r²SCAN predicts that tetragonal Co2 Ga1 Hf2 In1 Ir2 (P-4m2) (-2% equibiaxial strain in (001)) has a theoretical Eg of 0.0 eV.